Calculated properties

We ran HSE06 on an As atom occupying a N lattice site (As_N) (next to 1 Ge and 3 Si) in ZrGe2Si3N8 (space group Imm2) (1/16 substitution) (remark: doubtful: it includes the strain energy of another functional's geometry) and found that its substitution energy E_sub is 3.76 eV.
When the VGeO4(110) surface (space group I4_1md) (thickness t = 6.6 Å) is calculated with LDA+U, the ionization energy is 7.19 eV.
When a neutral N monovacancy (V_N) (next to 3 Al and 1 Sc) in Sc2GaAl5N8 (space group Cm) (32-atom simulation cell, with respect to the elemental phases) is calculated with MACE-MPA-0 (machine-learned potential), the E_f is 4.79 eV.
When a neutral Cr-on-Mo antisite (next to 2 Cr, 8 Ir and 2 Mo) in Mo2CrIr5 (space group Amm2) (32-atom cell, from the pure elements) is calculated with MS0 (remark: doubtful: it includes the strain energy of another functional's geometry), the E_f is 0.73 eV.